PBEsol on HSE06 geometries gives substitutional lanthanum on the hafnium site in polar orthorhombic HfO₂ (Pca2₁, #29) (charge 0, spin 1/2, about C1 symmetry, nucleus: O with 1 O at 2.08 Å and 4 Hf at 2.19 to 2.32 Å, 2.08 Å from the atom with the most spin) (remark: a lower, rearranged state exists; the electron may be partly the host's own) an isotropic ¹⁷O HFCC of -46.4 MHz, a ¹⁷O dipolar hyperfine coupling T (A∥ = a_iso + 2T) of -54.9 MHz, a ¹⁷O nuclear quadrupole coupling e²Qq/h of -5.05 MHz and a ∫(ρ↑ − ρ↓) dV over the atom's Voronoi cell of 0.345 electrons.
r²SCAN on HSE06 geometries predicts that a complex of substitutional yttrium on the aluminum site and substitutional calcium on the aluminum site in alpha-Al₂O₃ (R-3c, #167) (charge 0, spin 1/2, about C1 symmetry, nucleus: O with 4 Al at 1.85 to 1.99 Å, 2.54 Å from the atom with the most spin) (remark: in a test radical the isotropic part was over 25% off the all-electron value) has an isotropic ¹⁷O HFCC of -9.89 MHz and a ¹⁷O dipolar hyperfine coupling T (A∥ = a_iso + 2T) of -11.2 MHz.
PBEsol on HSE06 geometries predicts that a complex of substitutional tin on the gallium site and substitutional beryllium on the gallium site in beta-Ga₂O₃ (charge +1, spin 1/2, on the Ga site with 4 O at a mean 1.84 Å and the Ga site with 6 O at a mean 2.00 Å, about Cs symmetry, nucleus: O with 1 Be at 1.59 Å and 2 Ga at 1.83 to 1.94 Å, 2.68 Å from the atom with the most spin, mean of 2 alike) has an isotropic ¹⁷O HFCC of -4.25 MHz, a ¹⁷O dipolar hyperfine coupling T (A∥ = a_iso + 2T) of -12.8 MHz, a ¹⁷O nuclear quadrupole coupling e²Qq/h of 4.34 MHz and a ∫(ρ↑ − ρ↓) dV over the atom's Voronoi cell of 0.082 electrons.
DD-PBE0 on HSE06 geometries gives a complex of substitutional yttrium on the hafnium site and substitutional fluorine on the oxygen site in hafnon (HfSiO₄) (charge +1, spin 1/2, about Cs symmetry, nucleus: O with 1 Si at 1.63 Å and 2 Hf at 2.13 to 2.25 Å, 2.72 Å from the atom with the most spin, mean of 2 alike) an isotropic ¹⁷O HFCC of -4.57 MHz, a ¹⁷O dipolar hyperfine coupling T (A∥ = a_iso + 2T) of -6.23 MHz, a ¹⁷O nuclear quadrupole coupling e²Qq/h of -2.52 MHz and a ∫(ρ↑ − ρ↓) dV over the atom's Voronoi cell of 0.034 electrons.
hybrid DFT (HSE06) predicts that substitutional rhodium on the zirconium site in baddeleyite (ZrO₂) (charge 0, spin 1/2, about C1 symmetry, nucleus: O with 1 Rh at 1.96 Å and 2 Zr at 2.07 to 2.10 Å, 1.96 Å from the atom with the most spin) has an isotropic ¹⁷O HFCC of 0.14 MHz, a ¹⁷O dipolar hyperfine coupling T (A∥ = a_iso + 2T) of 2.16 MHz, a ¹⁷O nuclear quadrupole coupling e²Qq/h of -6.57 MHz, an EFG asymmetry parameter η of 0.38, a ∫(ρ↑ − ρ↓) dV over the atom's Voronoi cell of -0.018 electrons and a p-orbital spin population in the atom's PAW sphere of -0.015 electrons.
PBEsol on HSE06 geometries gives a complex of a sodium interstitial defect and substitutional zirconium on the silicon site in α-quartz SiO₂ (P3₂21, #154) (charge 0, spin 1/2, about C1 symmetry, nucleus: O with 2 Si at 1.62 Å, 3.03 Å from the atom with the most spin) (remark: this charge is never the stable one) an isotropic ¹⁷O HFCC of -31.6 MHz, a ¹⁷O dipolar hyperfine coupling T (A∥ = a_iso + 2T) of -0.54 MHz, a ¹⁷O nuclear quadrupole coupling e²Qq/h of -4.85 MHz and a ∫(ρ↑ − ρ↓) dV over the atom's Voronoi cell of 0.035 electrons.
DD-PBE0 on HSE06 geometries predicts that Tc on Zn's site in wurtzite ZnO (P63mc) (charge +3, spin 1, about C3v symmetry, nucleus: O with 4 Zn at 1.90 to 2.00 Å, 4.36 Å from the atom with the most spin, mean of 6 alike) has an isotropic ¹⁷O HFCC of -0.81 MHz, a ¹⁷O dipolar hyperfine coupling T (A∥ = a_iso + 2T) of -0.36 MHz, a ¹⁷O nuclear quadrupole coupling e²Qq/h of -0.83 MHz and a ∫(ρ↑ − ρ↓) dV over the atom's Voronoi cell of 0.003 electrons.
PBEsol on HSE06 geometries predicts that Cr on Ge's site in rutile GeO2 (P42/mnm) (charge 0, spin 1, about D2h symmetry, nucleus: O with 3 Ge at 1.87 to 1.91 Å, 3.45 Å from the atom with the most spin, mean of 4 alike) has an isotropic ¹⁷O HFCC of -3.44 MHz, a ¹⁷O dipolar hyperfine coupling T (A∥ = a_iso + 2T) of -0.48 MHz, a ¹⁷O nuclear quadrupole coupling e²Qq/h of 7.73 MHz and a ∫(ρ↑ − ρ↓) dV over the atom's Voronoi cell of 0.004 electrons.
PBEsol on HSE06 geometries predicts that La on Zr's site next to W on Hf's site in HfZrO4 (Pc) (polar orthorhombic phase, Hf and Zr in alternate (001) planes, charge -1, spin 1, about C1 symmetry, nucleus: O with 1 W at 2.06 Å, 2 Zr at 2.14 to 2.25 Å and 1 Hf at 2.26 Å, 2.06 Å from the atom with the most spin) has an isotropic ¹⁷O HFCC of 0.92 MHz, a ¹⁷O dipolar hyperfine coupling T (A∥ = a_iso + 2T) of 2.75 MHz, a ¹⁷O nuclear quadrupole coupling e²Qq/h of -2.63 MHz and a ∫(ρ↑ − ρ↓) dV over the atom's Voronoi cell of 0.077 electrons.